* polar o-phase of HfO₂ (Pca2₁), (001) film under -2% biaxial strain, lowest of the unconstrained polarization-reversal paths found, 32 f.u. reversed: HSE06 on r2SCAN+rVV10 geometries (remark: not checked against measurements) energy barrier to polarisation reversal, ΔEb 36.1 meV per formula unit
* polar orthorhombic (Pca21) ZrO2 with Sr on 6.25% of the cation sites and compensating vacancies on 3.12% of the O sites, with the dopants filling adjacent cation planes in turn, normal to the polar phase's c axis, stress-free, Zr30Sr2O62 cell, uniform polarization reversal with oxygen crossing the cation planes, through Pbcm: r2SCAN+rVV10 (remark: not checked against measurements) energy barrier to polarisation reversal, ΔEb 128.2 meV per formula unit, relative energy of the reversed state (initial state = 0, dopants not redistributed) -0.1 meV per formula unit, spontaneous polarization Ps (half the switched charge along c) 60.2 μC cm⁻²
* polar orthorhombic (Pca21) HfO2 with Si on 6.25% of the cation sites, (001) film at 0% biaxial strain, one quasi-random Hf30Si2O64 cell, uniform polarization reversal with the polar and spacer layers swapping roles: HSE06 on r2SCAN+rVV10 geometries (remark: not checked against measurements; may be too low, as this method's own top may lie elsewhere) energy barrier to polarisation reversal, ΔEb 14.6 meV per formula unit
* polar orthorhombic (Pca21) Hf0.5Zr0.5O2 with Y on 3.12% of the cation sites, Sc on 3.12% of the cation sites and compensating vacancies on 1.56% of the O sites, stress-free, one quasi-random Hf15Zr15YScO63 cell, lowest unconstrained path found for polarization reversal in 32 formula units: r2SCAN+rVV10 (remark: not checked against measurements) energy barrier to polarisation reversal, ΔEb 42.4 meV per formula unit
* wurtzite AlN alloyed with Gd at 25% of the cation sites, unstressed, one Al₃₆Gd₁₂N₄₈ SQS, uniform polarity inversion across the flat-layer hexagonal state: r2SCAN+rVV10 (remark: not checked against measurements) energy barrier to polarisation reversal, ΔEb 277.4 meV per formula unit, relative energy of the reversed state (initial state = 0, dopants not redistributed) 12.2 meV per formula unit
* polar orthorhombic (Pca21) ZrO2 with Ca on 3.12% of the cation sites and compensating vacancies on 1.56% of the O sites, (111) film at +1% biaxial strain, one quasi-random Zr31CaO63 cell, uniform polarization reversal through the tetragonal structure: DFT-LDA (remark: not checked against measurements) energy barrier to polarisation reversal, ΔEb 22.7 meV per formula unit, relative energy of the reversed state (initial state = 0, dopants not redistributed) 10.3 meV per formula unit, spontaneous polarization Ps (half the switched charge along c) 48.7 μC cm⁻²
* polar orthorhombic (Pca21) ZrO₂ with Ti on 6.25% of the cation sites, biaxially strained (+2%) (001) film, single Zr₃₀Ti₂O₆₄ SQS, coherent polarization reversal by exchange of the polar and nonpolar spacer layers: DFT (PBEsol) (remark: not checked against measurements; probably an upper bound) energy barrier to polarisation reversal, ΔEb 5.6 meV per formula unit
* polar o-HfO₂ with 6.25% of the cations replaced by Al and 1.56% of the O sites left vacant as compensation, film orientation (001), biaxial strain -2%, one Hf₃₀Al₂O₆₃ SQS, switching path: uniform, via tetragonal: DFT (PBEsol) (remark: not checked against measurements) energy barrier to polarisation reversal, ΔEb 66.9 meV per formula unit, relative energy of the reversed state (initial state = 0, dopants not redistributed) 37.4 meV per formula unit, spontaneous polarization Ps (half the switched charge along c) 52.6 μC cm⁻²
* wurtzite GaN alloyed with Y at 50% of the cation sites, unstressed, one Ga₂₄Y₂₄N₄₈ SQS, uniform polarity inversion across the flat-layer hexagonal state: DFT-LDA (remark: not checked against measurements) energy barrier to polarisation reversal, ΔEb 126.7 meV per formula unit, relative energy of the reversed state (initial state = 0, dopants not redistributed) 7.8 meV per formula unit
* wurtzite Al₀.₇₅Sc₀.₂₅N alloyed with Ga at 8.33% of the cation sites, (0001) film, in-plane biaxial strain -3%, a single quasi-random Al₃₂Sc₁₂Ga₄N₄₈ configuration, best (lowest) unconstrained path found for reversing P in 48 f.u.: HSE06 on r2SCAN+rVV10 geometries (remark: not checked against measurements) energy barrier to polarisation reversal, ΔEb 79.5 meV per formula unit
* wurtzite GaN with Y on 16.7% of the cation sites, (0001) film at 0% biaxial strain, one quasi-random Ga40Y8N48 cell, uniform polarization reversal through the layered hexagonal structure: r2SCAN+rVV10 (remark: not checked against measurements) energy barrier to polarisation reversal, ΔEb 446.7 meV per formula unit, relative energy of the reversed state (initial state = 0, dopants not redistributed) 3.0 meV per formula unit
* polar o-ZrO₂ with 6.25% of the cations replaced by Y and 1.56% of the O sites left vacant as compensation, (001)-oriented film at 0% epitaxial strain, biaxial, one Zr₃₀Y₂O₆₃ special quasirandom structure, uniform switching through the Pbcm phase, oxygen ions passing through the cation planes: HSE06 on r2SCAN+rVV10 geometries (remark: not checked against measurements) energy barrier to polarisation reversal, ΔEb 167.6 meV per formula unit
* HfO₂:(Ta,N) in the polar Pca2₁ phase, 12.5% cation-site Ta and 6.25% anion-site N, stress-free, one Hf₂₈Ta₄O₆₀N₄ SQS, most favourable unconstrained ferroelectric reversal path identified in a cell of 32 f.u.: DFT (PBEsol) (remark: not checked against measurements) energy barrier to polarisation reversal, ΔEb 58.7 meV per formula unit
* wurtzite GaN alloyed with Gd at 16.7% of the cation sites, (0001) film, in-plane biaxial strain -2%, a single quasi-random Ga₄₀Gd₈N₄₈ configuration, best (lowest) unconstrained path found for reversing P in 48 f.u.: HSE06 on r2SCAN+rVV10 geometries (remark: not checked against measurements) energy barrier to polarisation reversal, ΔEb 88.4 meV per formula unit
* polar orthorhombic (Pca21) HfO₂ with Al on 3.12% of the cation sites and Nb on 3.12% of the cation sites, stress-free, single Hf₃₀AlNbO₆₄ special quasirandom structure, collective polarization reversal through the nonpolar tetragonal intermediate: DFT (PBEsol) (remark: not checked against measurements; the tetragonal structure is distorted) energy barrier to polarisation reversal, ΔEb 64.1 meV per formula unit, relative energy of the reversed state (initial state = 0, dopants not redistributed) -0.6 meV per formula unit, spontaneous polarization Ps (half the switched charge along c) 52.4 μC cm⁻²
* polar orthorhombic (Pca21) Hf₀.₅Zr₀.₅O₂ with Ti on 12.5% of the cation sites, stress-free, single Hf₁₄Zr₁₄Ti₄O₆₄ special quasirandom structure, collective polarization reversal through the nonpolar tetragonal intermediate: DFT (PBEsol) (remark: not checked against measurements; the tetragonal structure is distorted) energy barrier to polarisation reversal, ΔEb 50.3 meV per formula unit, relative energy of the reversed state (initial state = 0, dopants not redistributed) 2.7 meV per formula unit, spontaneous polarization Ps (half the switched charge along c) 54.5 μC cm⁻²
* polar orthorhombic (Pca21) ZrO2 with In on 3.12% of the cation sites and Nb on 3.12% of the cation sites, stress-free, one quasi-random Zr30InNbO64 cell, uniform polarization reversal through the tetragonal structure: DFT (r2SCAN) (remark: not checked against measurements) energy barrier to polarisation reversal, ΔEb 37.3 meV per formula unit, relative energy of the reversed state (initial state = 0, dopants not redistributed) -0.8 meV per formula unit, spontaneous polarization Ps (half the switched charge along c) 51.3 μC cm⁻²
* polar o-phase of ZrO₂ (Pca2₁), (111) film under +2% biaxial strain, lowest of the unconstrained polarization-reversal paths found, 32 f.u. reversed: DFT (PBEsol) (remark: not checked against measurements) energy barrier to polarisation reversal, ΔEb 25.5 meV per formula unit
* wurtzite ZnO with Mg on 16.7% of the cation sites, (0001) film at +1% biaxial strain, one quasi-random Zn40Mg8O48 cell, uniform polarization reversal through the layered hexagonal structure: DFT (r2SCAN) (remark: not checked against measurements) energy barrier to polarisation reversal, ΔEb 175.5 meV per formula unit, relative energy of the reversed state (initial state = 0, dopants not redistributed) -0.1 meV per formula unit
* wurtzite AlN with Gd on 16.7% of the cation sites, (0001) film at 0% biaxial strain, one quasi-random Al40Gd8N48 cell, lowest unconstrained path found for polarization reversal in 48 formula units: DFT (r2SCAN) (remark: not checked against measurements) energy barrier to polarisation reversal, ΔEb 60.3 meV per formula unit
* polar orthorhombic (Pca21) ZrO₂ with Sn on 25% of the cation sites, stress-free boundary conditions, one quasirandom Zr₂₄Sn₈O₆₄ simulation cell, whole-cell polarization switching that swaps polar and spacer layers: DFT (r2SCAN) (remark: not checked against measurements) energy barrier to polarisation reversal, ΔEb 1.2 meV per formula unit, relative energy of the reversed state (initial state = 0, dopants not redistributed) -6.6 meV per formula unit, spontaneous polarization Ps (half the switched charge along c) 29.4 μC cm⁻²
* 12.5% Ce-substituted polar orthorhombic HfO₂ (Pca21) with layer-by-layer dopant filling of adjacent cation planes normal to a, no applied stress, Hf₂₈Ce₄O₆₄ supercell, polarity inversion in 32 f.u. via the lowest-energy unconstrained route found: DFT-LDA (remark: not checked against measurements) energy barrier to polarisation reversal, ΔEb 54.7 meV per formula unit
* polar orthorhombic (Pca21) Hf₀.₅Zr₀.₅O₂ with Ti on 6.25% of the cation sites, (111)-oriented film at 0% epitaxial strain, biaxial, one Hf₁₅Zr₁₅Ti₂O₆₄ special quasirandom structure, uniform switching through the Pbcm phase, oxygen ions passing through the cation planes: DFT-LDA (remark: not checked against measurements) energy barrier to polarisation reversal, ΔEb 137.9 meV per formula unit, relative energy of the reversed state (initial state = 0, dopants not redistributed) 0.1 meV per formula unit, spontaneous polarization Ps (half the switched charge along c) 67.0 μC cm⁻²
* wurtzite Al₀.₇₅Sc₀.₂₅N alloyed with Mg at 4.17% of the metal sites and O at 4.17% of the non-metal sites, stress-free, one Al₃₄Sc₁₂Mg₂N₄₆O₂ SQS, most favourable unconstrained ferroelectric reversal path identified in a cell of 48 f.u.: DFT (r2SCAN) (remark: not checked against measurements) energy barrier to polarisation reversal, ΔEb 71.3 meV per formula unit